In4GaAs2Sb3 [I-4m2], (100) surface, 8.9 Å film by r2SCAN => surface energy γ 0.46 J/m2
ScTiCo₂ [Fm-3m], (110) slab, 8.5 Å film by MACE-MPA-0 (machine-learned potential) => surface energy γ 1.67 J/m2
CsLuTe₂ [P6₃/mmc], (11-20) slab, 8.8 Å film by r2SCAN => surface energy γ 0.36 J/m2
MgLaPd [P-62m], (10-10) slab, 6.6 Å film by HSE06 (remark: doubtful: it includes the strain energy of another functional's geometry) => surface energy γ 1.01 J/m2
YbPb₃ [Pm-3m], (111) slab, 11.1 Å film by r²SCAN+SOC (remark: doubtful: it includes the strain energy of another functional's geometry) => surface energy γ 0.45 J/m2
TaW [Fd-3m], (110) slab, 4.5 Å film by PBEsol => surface energy γ 3.03 J/m2
GaAlGe [F-43m], (110) surface, 6.6 Å film by PBEsol => surface energy γ 0.74 J/m2
KCuS [Pnma], (001) surface, 9.3 Å film by PET-OMat-S (machine-learned potential) => surface energy γ 0.35 J/m2
Zr₅Ru₄Cu [P4/mmm], (110) slab, 6.8 Å film by r2SCAN => surface energy γ 2.10 J/m2
manganese metal (Mn) [P6₃/mmc], (0001) slab, 15.9 Å film by PET-MAD-S 1.6 (machine-learned potential) => surface energy γ 3.11 J/m2
ZrInSn [Cmcm], (001) slab, 6.2 Å film by r2SCAN => surface energy γ 1.20 J/m2
PtCu₅ [P2/m], (001) slab, 6.2 Å film by r2SCAN => surface energy γ 1.70 J/m2
IrCu₂ [P-3m1], (0001) slab, 6.3 Å film by PBEsol => surface energy γ 2.03 J/m2
NbW₂Mo₄ [Fmmm], (100) slab, 7.9 Å film by HSE06 (remark: doubtful: it includes the strain energy of another functional's geometry) => surface energy γ 3.76 J/m2
VNiGe [P21/m], (001) surface, 20.1 Å film by LDA (remark: doubtful: it includes the strain energy of another functional's geometry) => surface energy γ 3.06 J/m2
AlSnO₃ [P-31m], (10-10) slab, 8.6 Å film by HSE06 => surface energy γ 1.10 J/m2